Computed values

At the PET-OMat-S (machine-learned potential) level, Nb$_{10}$Pb$_7$ (P$\bar{3}$1m, No. 162) shows a compression modulus of 95 GPa. At the DFT-PBEsol level, W$_4$Mo$_3$ (R$\bar{3}$m, No. 166) shows a compression modulus of 306 GPa. At the DFT-PBEsol level, Cu6AgAuZn4 (I4/mmm) shows a compression modulus of 144 GPa. According to PET-MAD-S 1.6 (machine-learned potential), BaSrAg2Te2F2 (P4mm) has a compression modulus of 49 GPa. At the DFT-r2SCAN level, Ba$_6$SiGeO$_2$ (P4/mmm, No. 123) shows a compression modulus of 43 GPa. According to DFT-r2SCAN, Ir5GaAl4 (P4/mmm) (on the lattice of Co5GaAl4) has a compression modulus of 526 GPa. At the DFT-r2SCAN level, KBiHf$_2$O$_6$ (R3, No. 146) (remark: doubtful: two programs disagree under PBEsol) shows a compression modulus of 114 GPa. According to DFT-PBEsol, Ta$_2$MoMn (Fm$\bar{3}$m, No. 225) has a compression modulus of 248 GPa. According to rigid-ion Morse (force field), ordered Sr$_{0.2}$Ca$_{0.8}$O (C2/m, No. 12) has a compression modulus of 108 GPa. At the DFT-r2SCAN level, ZrIr$_7$ (Fm$\bar{3}$m, No. 225) shows a compression modulus of 331 GPa. According to PET-OMat-S (machine-learned potential), YZn$_4$Ga$_2$ (Cmmm, No. 65) (pressure: 5 GPa) has a compression modulus of 98 GPa. At the EAM (force field) level, Ti$_2$PtAl$_3$ (P6$_3$/mmc, No. 194) (remark: doubtful: it relaxed to a cell whose proportions differ from the given one's by over 8%) shows a compression modulus of 99 GPa.